{"formula": "perovskite-type SrZrO₃", "case": "SG Pnma, σij = 0, pseudocubic a ≤ b ≤ c", "xc": "DFT (PBEsol)", "remark": "not checked against measurements", "mean bond angle at the anions that join octahedra [degrees]": 155.0, "largest deviation of a cell angle from 90° [degrees]": 0.6}
{"formula": "Si₂₈B₆P₄O₇₅ model of BPSG with three B and two P for every 14 Si", "case": "reaction P=O + H2O → P(OH)-OH of one molecule with one P=O bond, at one 1.46 Å bond picked for a low product, with the attacked P bonded to 4 O, and the double bond's O to 1 P", "xc": "transition-state theory on r2SCAN+rVV10", "remark": "not checked against measurements; the glass is a bond-switching model; other bonds change too; includes the molecule's move from another atom, where it may react more easily; no tunnelling or back reaction", "log10 of the prefactor in s⁻¹ (including the zero-point term, 25 °C)": 14.8, "log10 of the rate constant in s⁻¹ (once the molecule is beside the bond, 400 °C)": -4.3, "log10 of the prefactor in s⁻¹ (including the zero-point term, 400 °C)": 14.0, "log10 of the rate constant in s⁻¹ (once the molecule is beside the bond, 900 °C)": 3.3, "log10 of the prefactor in s⁻¹ (including the zero-point term, 900 °C)": 13.8}
{"formula": "surface dissociation step CH₃NCH* + * → CH₃NC* + H* on Co/Si-terminated CoSi(100)", "xc": "harmonic transition-state theory on rev-vdW-DF2", "remark": "this method missed its lab check on barriers", "log10 of the forward rate constant in s⁻¹ (200 °C)": 5.6, "log10 of the forward rate constant in s⁻¹ (300 °C)": 7.2, "log10 of the forward rate constant in s⁻¹ (400 °C)": 8.4, "log10 of the backward rate constant in s⁻¹ (300 °C, per site at unit coverages)": 7.0}
{"formula": "monoclinic hafnium dioxide", "case": "Si incorporated on the Hf sublattice paired with H at an interstitial site (Si(Hf)–Hᵢ), charge 0, spin 1/2, about C1 symmetry, nucleus: O with 1 H at 1.00 Å and 3 Hf at 2.16 to 2.23 Å, 2.89 Å from the atom with the most spin", "xc": "r2SCAN on HSE06 geometries", "remark": "this charge is never the stable one", "quadrupole coupling eQVzz/h of ¹⁷O [MHz]": -5.50, "net spin on the atom (in its Voronoi cell) [electrons]": 0.087}